HfN3Ti2 (10-10) in No. 164, 5.3 Å film / PBEsol / surface energy 3.0 J/m²
RuSiV in No. 216 / PBEsol / formation energy -0.3 eV per atom
NiPtSi2Ti2 (100) in No. 31, 7.4 Å film / r²SCAN / density of states within about 0.2 eV of the Fermi level 0.729 states/eV per atom
epsilon-nickel nitride / PBE / volume 10 Å³ per atom